Calculated properties

We ran r²SCAN+rVV10 on an unsupported 6-cation-layer HfO2 (-111) slab cleaved from the monoclinic P21/c phase (bare, doped with 1 Al for Hf and 1 F for O per 44 Å² cell, dopants in the second cation layer) (remark: not checked against measurements) and found that its solution energy (taking up corundum and HF and giving off monoclinic HfO2 and H2O) is 0.219 eV per Al and its change in E_vac(dopant side) − E_vac(far side) due to doping is 0.04 eV.